r2SCAN meta-GGA gives Rb2Gd4Cu4S9 (C2/m) a mean electron effective mass of 0.86 m_e. r2SCAN meta-GGA gives Li2Ba2CeS5 (C2/m) a mean electron effective mass of 23.00 m_e. r2SCAN+rVV10 gives Cs2PbZnBr6 (Fm-3m) a mean electron effective mass of 0.28 m_e. r2SCAN+U predicts that Cs4MoF7 (C2/m) has a mean electron effective mass of 1.10 m_e. r2SCAN meta-GGA predicts that Nd2Pd2O7 (Fd-3m) has a mean electron effective mass of 0.97 m_e. r2SCAN meta-GGA predicts that Y3BiO6 (R-3) has a mean electron effective mass of 4.60 m_e. r2SCAN meta-GGA gives K5TcO4F2 (Amm2) a mean electron effective mass of 1.20 m_e. r2SCAN+U gives K3Sr2WO6 (P-1) a mean electron effective mass of 1.30 m_e. r2SCAN+rVV10 predicts that Cs3NdBi2Te6 (C2/m) has a mean electron effective mass of 0.52 m_e. r2SCAN+rVV10 gives C17H11Br2NO2 (P-1) a mean electron effective mass of 6.60 m_e. r2SCAN meta-GGA gives K2VO2(PO4) (P21/c) a mean electron effective mass of 44.00 m_e. r2SCAN meta-GGA gives SrCa(CO3)2 (C2/c) a mean electron effective mass of 2.00 m_e. r2SCAN+rVV10 predicts that TlCuNpTe3 (Cmcm) has a mean electron effective mass of 3.00 m_e. r2SCAN+rVV10 predicts that SrAuScTe3 (Cmcm) has a mean electron effective mass of 0.85 m_e. r2SCAN meta-GGA gives K2Ga2As2O (C2/m) a mean electron effective mass of 0.29 m_e. r2SCAN meta-GGA gives Tl2Pt2O7 pyrochlore a mean electron effective mass of 0.50 m_e. r2SCAN+rVV10 predicts that NH4(HBr)Br (Imm2) has a mean electron effective mass of 0.39 m_e. r2SCAN+rVV10 gives LiTlCl4 (C2/m) a mean electron effective mass of 0.56 m_e. r2SCAN+U predicts that CsK2Mo3F12 (R-3m) has a mean electron effective mass of 1.60 m_e. r2SCAN meta-GGA predicts that AgMg5O6 (C2/m) has a mean electron effective mass of 4.80 m_e. r2SCAN+rVV10 predicts that C7H4BClF3KO (P2_1/c) has a mean electron effective mass of 19.00 m_e. r2SCAN+U predicts that Na6MnF8 (Fm-3m) has a mean electron effective mass of 0.58 m_e. r2SCAN+rVV10 predicts that RbSrBrCl2 (P4/mbm) has a mean electron effective mass of 0.42 m_e. r2SCAN+rVV10 predicts that CuBe2GaTe4 (I-42m) has a mean electron effective mass of 0.37 m_e.